[r2SCAN] ScAg3 [I4/mmm]: ΔEf = -0.19 eV atom⁻¹